## GeSeTe (Pmm2), sheet, 3 layers
rVV10 results
cleavage energy E_cl: 0.5 J/m²

## ZrHfS3Te (Pm), isolated sheet, thickness 1 layer
HSE06+D3 results
cleavage energy E_cl: 0.2 J/m²